- a free-standing (111) film of 3 cation layers cut from cubic P-43m ZrO2, bare, held to its symmetry: r²SCAN+rVV10 (remark: not checked against measurements; keeps its phase only while its symmetry is held) average metal–oxygen bond distance for O bonded to 3 cations on the side with the higher vacuum level 2.23 Å, mean net atomic charge from Bader analysis for oxygen bonded to 3 cations at the surface with the higher vacuum energy level -1.35 e, average metal–oxygen bond distance for O bonded to 4 cations on the side with the higher vacuum level 2.20 Å, mean net atomic charge from Bader analysis for oxygen bonded to 4 cations at the surface with the higher vacuum energy level -1.35 e
- free-standing HfO₂ slab (parent phase: polar orthorhombic Pca21, orientation: (110), cation layers: 8), polar c axis, 3 O adsorbed as peroxide per 36 Å² cell on each surface: r²SCAN+rVV10 (remark: not checked against measurements) mean cation–O bond length for 3-coordinate O on the lower-vacuum-level side 2.05 Å, mean Bader charge on O atoms coordinated by 3 cations on the lower-vacuum-level face -1.29 e, mean bond length of peroxide O bound to 1 cation (at the face with the lower vacuum level) 2.05 Å, mean Bader charge of peroxide O bound to 1 cation (at the face with the lower vacuum level) -0.51 e, mean bond length of peroxide O bound to 2 cations (at the face with the lower vacuum level) 2.19 Å, mean Bader charge of peroxide O bound to 2 cations (at the face with the lower vacuum level) -0.66 e
- a free-standing (111) film of 2 cation layers cut from monoclinic (P21/c) Hf0.5Zr0.5O2, Hf and Zr in alternate planes, with 4 × (O replaced by 2 F) on each face per 49 Å² cell: r²SCAN+rVV10 (remark: not checked against measurements; it may have no barrier to the lower form; only metastable) mean cation–O bond length for 3-coordinate O on the lower-vacuum-level side 2.08 Å, mean Bader charge on O atoms coordinated by 3 cations on the lower-vacuum-level face -1.29 e, mean cation–O bond length for 4-coordinate O on the lower-vacuum-level side 2.22 Å, mean Bader charge on O atoms coordinated by 4 cations on the lower-vacuum-level face -1.34 e
- 6-cation-layer free-standing (100) slab of C2/m θ-Al₂O₃, 2×1 slab supercell, top and bottom each binding 1 H₂O per 33 Å² cell, (hkl) in the 11.8 × 2.9 × 5.6 Å setting: r²SCAN+rVV10 (remark: not checked against measurements) ⟨dM–O⟩ for surface μ_3-O 1.88 Å, Bader partial charge averaged over surface oxygen atoms bridging 3 cations -1.66 e, mean d(M–H₂O) for surface H₂O bonded to 1 cation 2.06 Å, average Bader charge per surface H₂O with 1 cation neighbor -0.01 e